First-principles data

monoclinic In4NiC2 (C2/m) | DFT (r2SCAN) | formation energy -0.04 eV/atom
wurtzite-derived Mg2SbN3 | r2SCAN+rVV10 | density 4.38 g/cm³ | energy above competing phases 28 meV/atom | cohesive energy 4.05 eV/atom
monoclinic Al2Ge2O7 (C2/c) | DFT (r2SCAN) | bulk modulus 121 GPa
tetragonal V3BrF7 (P42/mmc) | r2SCAN+U (remark: not an altermagnet) | spin polarisation of a current along its best direction 0.00 % | largest altermagnetic splitting 0.00 eV | mean altermagnetic splitting 0.000 eV
hexagonal YAlB2O6 (P63/m) | DFT (r2SCAN) | electronic permittivity by r2SCAN 3.17
tetragonal Cu2RaO3 (I41/amd) | r2SCAN+U | gain of a spin spiral over the lowest collinear order 1.3 meV per magnetic atom | twist of the spin spiral 335 ° per nm | period of the spin spiral 11 Å | angle from collinear of the spiral's nearest spins that turn 69 °
RhIn3 (P42/mnm) | r2SCAN+DMFT at 600 K with a fixed double counting | magnetic ions' share of the states at the poorer edge of the gap by DMFT, taken as 0 if there is no gap or a wide band sets it 0.00 %
orthorhombic Fe2Mn(0 0 1) surface (Cmcm) | DFT (r2SCAN) | work function 4.64 eV
orthorhombic Sn4CrTi(0 1 1) surface (F222) | DFT (r2SCAN) | surface energy 0.69 J/m2
monoclinic Cu3LaO6 (C2/m) | DFT (r2SCAN) | formation energy -1.39 eV/atom
DyYbHf (P312) | DFT (r2SCAN) | density 9.55 g/cm³ | states at Fermi level 1.07 per eV per atom
hexagonal Ga2Co3La (P6/mmm) | DFT (r2SCAN) | density 7.97 g/cm³ | energy above competing phases 176 meV/atom | cohesive energy 4.20 eV/atom | states at Fermi level 0.52 per eV per atom